HSE06 on r2SCAN geometries predicts that a Ga atom (bonded to 4 O at 1.82 to 1.90 Å) in InGaZnO$_{4}$ quenched into the amorphous state at 270 K ps⁻¹ (defect-free, quenched sample 8) (remark: such values missed their lab check; a learned potential made the glass) has a quadrupole interaction constant C_Q of the ⁷¹Ga nucleus of -18.2 MHz.